## tetragonal ordered TiFeIrAl0.5Ga0.5 (space group P-4m2)
WC results
remark: doubtful: the gap is so narrow that the bands may be crossed or inverted
calculated minimum direct band gap: 0.053 eV

## C3H7PO2 (space group P-1), at 1 GPa
LDA results
calculated minimum direct band gap: 4.116 eV

## hexagonal NaScO2 (space group P63/mmc)
r2SCAN results
calculated minimum direct band gap: 4.993 eV

## 4H-tin disulfide
DD-RSH-CAM results
calculated minimum direct band gap: 2.651 eV
optical transition energy (median): 6.714 eV
measured: SnS2 (CdI2 type, P-3m1): smallest direct gap = 2.88 eV (single crystal, forbidden direct transitions, optical absorption)

## trigonal ordered W0.75Mo0.25Se0.5Te1.5 (space group P3m1)
HSE12 results
calculated minimum direct band gap: 0.733 eV

## monoclinic Al7P6Sb (space group Cm), +0.75% uniaxial strain along [010]
LDA results
calculated minimum direct band gap: 0.581 eV

## orthorhombic YInTi2O7 (space group Imma)
GW (G₀W₀@HSE06) results
calculated minimum direct band gap: 3.250 eV

## monoclinic ordered Sn0.5Ge0.5Se0.5Te0.5 (space group Pm), +3% biaxial strain in the (001) plane, other dimensions held
HSE06 results
calculated minimum direct band gap: 1.183 eV

## monoclinic MgGeTl2In2O8 (space group Cm)
HSE06 results
calculated minimum direct band gap: 2.261 eV

## monoclinic C6I2N4S2 (space group P21/c), at 6 GPa
HSE06+D3(BJ) results
calculated minimum direct band gap: 0.994 eV

## orthorhombic ordered Cd0.75Hg0.25Te (space group Fmm2), +1.5% uniaxial strain along [110], other dimensions held
PBEsol results
remark: doubtful: it relaxed to a cell whose proportions differ from the given one's by over 8%
calculated minimum direct band gap: 0.193 eV
measured: Cd0.75Hg0.25Te (alloy, F-43m): optical gap = 1.15 eV (film, electrodeposited as x = 0.72, annealed at 300 C with Hg loss, optical absorption)

## rhombohedral In4Ga3P3As4 (space group R3m), at 4.5 GPa
PBEsol results
calculated minimum direct band gap: 0.174 eV

## triclinic ordered Pb2CdO2Br0.5Cl1.5 (space group P1), +0.75% biaxial strain in the (010) plane
LDA results
calculated minimum direct band gap: 2.308 eV

## tetragonal Ga7NP6 (space group I-4m2)
r2SCAN results
calculated minimum direct band gap: 1.236 eV

## hexagonal KCoO2 (space group P63/mmc)
AM05 results
calculated minimum direct band gap: 0.903 eV

## monoclinic Mo3S4Se2 (space group Cm)
TASK results
calculated minimum direct band gap: 1.613 eV